Computed values

## Ta-substituted Zn<sub>2</sub>SnO<sub>4</sub> (P<sub>4122</sub>) (6.25% Sn-site substitution, [Ta] = 7.7×10²⁰ cm⁻³), periodic dopants in charge state q = 0, undoped lattice parameters from r2SCAN, w/o SOC
TASK on r2SCAN geometries results
remark: the same calculation in HSE06 missed its lab check
optical effective mass for E ∥ c (pure host, rigid bands, equal electron count): 0.421 m0
Drude effective mass transverse to the c axis of the dopant-free host with the same number of electrons in rigid bands: 0.414 m0

## hydrogen atom transfer from adsorbed SiH<sub>3</sub>N(C(CH<sub>3</sub>)(NCH(CH<sub>3</sub>)<sub>2</sub>))(CH(CH<sub>3</sub>)<sub>2</sub>) to the Cu(111) surface leaving adsorbed SiH<sub>2</sub>N(C(CH<sub>3</sub>)(NCH(CH<sub>3</sub>)<sub>2</sub>))(CH(CH<sub>3</sub>)<sub>2</sub>)
harmonic transition-state theory on optB88-vdW//rev-vdW-DF2 results
remark: the same calculation in rev-vdW-DF2 missed its lab check on barriers; a lower, chelated state may have been missed
log₁₀ of the forward rate constant k<sub>f</sub> (s⁻¹) at 200 °C: 13.0
log₁₀ of the forward rate constant k<sub>f</sub> (s⁻¹) at 300 °C: 13.0
log₁₀ of the forward rate constant k<sub>f</sub> (s⁻¹) at 400 °C: 13.1

## theta-aluminum(III) oxide, Mg<sub>Al</sub>-Hf<sub>Al</sub>, charge -1, spin 1/2, on the Al site with 6 O at a mean 1.93 Å and the Al site with 6 O at a mean 1.93 Å, about C1 symmetry, nucleus: Hf with 6 O at 2.05 to 2.26 Å, part of the defect and with the most spin
PBEsol on HSE06 geometries results
net spin within the atom's Voronoi cell: 0.355 electrons

## 2H-aluminium nitride, Ta<sub>Al</sub>, charge state +1, 1 unpaired electron
DFT (PBEsol) results
remark: from a small supercell, whose images affect the defect strongly; the force constants are rough; sensitive to a small gap between the defect's levels
spring constant along the Ta–N axis for each of the 2 nearest N atoms: 13.8 eV/Å²
Ta–N bond-stretching force constant k (3rd closest N atom): 14.6 eV/Å²
spring constant along the line from tantalum to the 4th closest nitrogen atom: 10.8 eV/Å²